Calculated properties

crystal & space group & method & result \\
\hline
CsLiY2Te4 & Cmcm & r²SCAN+rVV10 & mean atomic volume 34 Å^3/atom \\
TiVW14 & Cmmm & DFT-r2SCAN & reflectivity (450 nm) 53 %; reflectivity (550 nm) 55 %; reflectivity (633 nm) 58 %; reflectivity (650 nm) 59 % \\